Task: estimate the BLYP result for a two-dimensional structure of AgGaSSe (remark: doubtful).
Answer: workfunction 4.84 eV

Task: estimate the DFT (LDA) result for a sheet of HfNbS4 (+2% biaxial strain in its plane).
Answer: workfunction 5.60 eV

Task: estimate the rSCAN result for a two-dimensional structure of TaSnS₃Se (+2% biaxial strain in its plane) (remark: doubtful).
Answer: workfunction 5.51 eV

Task: estimate the DFT-PBE result for a two-dimensional structure of HfSnS₂Se₂ (+3% uniaxial strain in its plane, at right angles to a shortest lattice vector, other dimensions held) (remark: doubtful).
Answer: workfunction 5.85 eV

Q: What does PBE+D3(BJ) give for a two-dimensional structure of Sr₂CuO₂I₂ (-1% biaxial strain in its plane)?
A: The workfunction is 5.95 eV.

Q: What does DFT-PBE give for a two-dimensional structure of TiSeTe (on the lattice of MoSeTe) (remark: doubtful)?
A: The workfunction is 4.78 eV.

Task: estimate the DFT-PBE result for a two-dimensional structure of TiReS₄ (-0.75% biaxial strain in its plane).
Answer: workfunction 5.79 eV

Task: estimate the WC result for a two-dimensional structure of TaVS₂Se₂.
Answer: workfunction 5.08 eV